crystal & symmetry & case & functional & remark & result \\
\hline
adlayer of tmm on Ru(10-15) & - & 1.35 nm² cell, tmm: trimethylenemethane & RPBE//rev-vdW-DF2 & a forced packing, past saturation & average formation energy per adsorbate at a coverage of 4.4 nm⁻², relative to gas-phase CH4 and H2 4.99 eV; average formation energy per adsorbate at a coverage of 5.2 nm⁻², relative to gas-phase CH4 and H2 5.58 eV \\
reaction Ir(cod)Cp(g) + 26 H2O(g) → Ir(s) + 13 CO2(g) + 69/2 H2(g) & - & cod: 1,5-cyclooctadiene & optB88-vdW//rev-vdW-DF2 & this method missed its lab check, putting depositions too far uphill & ΔE_elec of reaction 10.01 eV; ΔG at 200 °C with each gas at 1 bar -6.74 eV; ΔG at 300 °C with each gas at 1 bar -8.95 eV; ΔG at 400 °C with each gas at 1 bar -11.27 eV \\
(0001)-oriented LaF3 surface & - & reaction La* + 3 F* + CH3OH(g) → La vacancy + LaF2(OCH3)(g) + HF(g) at a top La atom (originally bonded to 9 F), simulation cell with a 1.33 nm² cross-section parallel to the surface & ωB97M-V//r2SCAN+rVV10 & r2SCAN+rVV10 missed its lab check on which materials etch & ΔE_overall per atom removed 7.13 eV \\
cluster of 2 Pt atoms on a WSe2 monolayer & - & lowest-lying isomer found, unreacted with the support & HSE06+D3(BJ)//r2SCAN+rVV10 & the same calculation in r2SCAN+rVV10 missed its lab check; the flat form isn't level & average adatom–adatom binding energy per atom of the cluster, isolated-adatom reference (positive = attractive) 0.13 eV; dissociation energy for loss of one atom as an isolated adatom 0.27 eV; per-atom atomization energy of the supported cluster, to free atoms and the bare surface 2.83 eV \\
clean Mo(110) & - & reaction MoO2(acac)2 → C10H13MoO6* + H* (by C-H scission; MoO2(acac)2 = bis(acetylacetonato)dioxomolybdenum) at a full inhibitor layer of acetylacetone (enol) (bound by Hacac → C5H7O2* + ½ H2; 3.3 per nm²), cell footprint 1.54 nm² & r2SCAN+rVV10 & an unconfirmed saddle & reacting C···H separation at the transition state 1.72 Å; reacting H···Mo separation at the transition state 1.93 Å; reacting C···Mo separation at the transition state 2.77 Å \\
(In, Nb) co-doped monoclinic HfO2 (P21/c) with 6.25% In and 6.25% Nb on the cation sites & - & zero external stress, random alloy modelled by one Hf28In2Nb2O64 SQS & r2SCAN+rVV10 & - & effective coordination number of O 3.4; mean O bond length 2.123 Å \\
gas-phase dissociation CH2FCN⁻ (much stretched) → CH2FC⁻ (as loosely held pieces) + N & - & parent molecule: fluoroacetonitrile & ωB97M-V//ωB97X-D3(BJ) & not checked against measurements & E_diss at 0 K 4.45 eV \\
wurtzite zinc(II) oxide & P63mc & carbon incorporated on the oxygen sublattice, charge q = 0, 2S = 2, n_def = 1×10²⁰ cm⁻³, direction-averaged & r2SCAN + T-matrix and Boltzmann transport & this method missed its lab check; leaves out scattering by the defect's spin or reorientation; the change in the bonds probably reaches beyond the atoms calculated & κ_lat at 300 K with the defects modeled as pure mass disorder 48.0 W/m-K; κ_lat at 300 K with the defect modeled as a pure force-constant perturbation 35.9 W/m-K \\
Cu2O(100) with 5.6 bridging OH per nm² (a model of copper's native oxide) & - & reaction Ru(EtCp)2 → C14H17Ru* + H* (by C-H scission, and then H2O leaves to the gas; Ru(EtCp)2 = bis(ethylcyclopentadienyl)ruthenium) at a full inhibitor layer of (dimethylamino)trimethylsilane (bound by SiMe3(NMe2) + H* → SiC3H9* + C2H7N; 2.8 per nm²), less one molecule per cell,, 1.43 nm² cell & HSE06-D3(BJ)//r2SCAN+rVV10 & not checked against measurements & energy of the adsorbed products relative to the separated reactants 0.25 eV; reaction energy from the separated reactants to the separated products 0.73 eV \\
SiO2/Si3N4 interface model 2 & - & Si atom (bonded to 4 N at 1.69 to 1.78 Å; 6.4 Å into the amorphous Si3N4 from the interface) in a stack & hybrid DFT (HSE06) & one small model of the interface & silicon partial atomic charge (IAO scheme, ground state) 1.49 e \\
cluster of 6 Rh atoms on the bare RuO2(110) surface & - & lowest-lying isomer found, unreacted with the support & DFT (PBEsol) & the same calculation in r2SCAN+rVV10 missed its lab check; the slab's magnetism may be an artefact & energy per metal atom referenced to the bulk phase of the metal 1.49 eV; per-atom atomization energy of the supported cluster, to free atoms and the bare surface 5.18 eV; reaction energy for dissociation into adsorbed fragments of 4 and 2 atoms 1.59 eV; reaction energy for dissociation into adsorbed fragments of 3 and 3 atoms 2.34 eV \\
the reaction Ru(C6H6)(chd)* → Ru(chd)* + C6H6* on Ru/Si-terminated CsCl-type RuSi(110) & - & chd: 1,3-cyclohexadiene & harmonic transition-state theory on r2SCAN+rVV10//rev-vdW-DF2 & the same calculation in rev-vdW-DF2 missed its lab check on barriers; only an estimate, as no saddle converged & log₁₀ of the forward rate constant kf (s⁻¹) at 200 °C -10.4; log₁₀ of the forward rate constant kf (s⁻¹) at 300 °C -6.3; log₁₀ of the forward rate constant kf (s⁻¹) at 400 °C -3.4; log10 of the site-normalized backward rate constant in s⁻¹ at unit coverages, 300 °C -19.6; log10 of the reactive sticking probability at 300 °C -15.5 \\
wurtzite gallium(III) nitride & P63mc & scandium–hydrogen complex (Sc_Ga–H_i), total magnetic moment 1 μB for q = 0 and 0 μB for q = -1 & DD-r2SCAN + one-dimensional multiphonon theory with HSE06 coupling & one charge is never the lowest (negative U); the pair isn't bound at some charges; from an extrapolated curve; other routes probably dominate; such values missed their lab check badly, and real capture can be far faster & direct MPE hole capture cross section at 300 K (initial charge -1) 1.2e-17 cm² \\
IGZO (InGaZnO4) & P2/m & indium vacancy, Ga and Zn ordered in rows, charge 0, spin 1/2, on the In site with 6 O at a mean 2.19 Å, about C1 symmetry, nucleus: In with 6 O at 2.08 to 2.39 Å, 3.13 Å from the atom with the most spin & DD-PBE0 on HSE06 geometries & the state is in doubt & quadrupolar coupling constant CQ of ¹¹⁵In 209 MHz; net spin within the atom's Voronoi cell -0.001 electrons \\
a-Si3N4 surface bearing 4.3 NH2 groups and 4.3 NH groups per nm² & - & reaction N-H* + WOCl4 → N-WCl4(OH)*, cell footprint 1.16 nm² & rev-vdW-DF2//r2SCAN+rVV10 & r2SCAN+rVV10 missed its lab check on barriers; includes a surface proton's move; its edge-sharing tetrahedra may be unusually reactive; one patch of a glass that a learned potential made; other bonds change too; the slab has a lower form & activation barrier relative to the adsorbed state 1.30 eV \\
isolated Au atom on defective free-standing ML 1H-NbS2 (one V_S, upper S sublayer) & - & as-landed position, atom supplied from below & rev-vdW-DF2 & - & q_Bader(Au) -0.36 e; Hirshfeld magnetic moment of Au 0.00 μ_B; total spin moment M_tot 0 μ_B; shortest Au–Nb distance d_min 2.77 Å \\